Simulation summary

Compound  Symmetry  System  Functional  Remark  Result
monoclinic Ca₃PbAg₄Bi₄  Cm  -  WC  doubtful: it includes the strain energy of another functional's geometry  ΔH_mix relative to CaAgBi (P63mc) and PbAgBi (P63mc) 8.208 meV/atom
orthorhombic ZrPt₄Pd  Cmcm  (010) face, 11.9 Å film  HSE  -  calculated bandgap 0.00 eV
SbBO3  -  Ti substituting for Sb in a sheet, 1 in 6  GGA-PBEsol  -  total spin magnetic moment of the cell 1 μB; highest spin moment of any atom 0.588 μB
monoclinic MoO₂Cl₂  Cc  neutral Mo interstitial, 30-atom cell  DFT-LDA  -  total spin magnetic moment of the cell 2.003 μB; highest spin moment of any atom 2.580 μB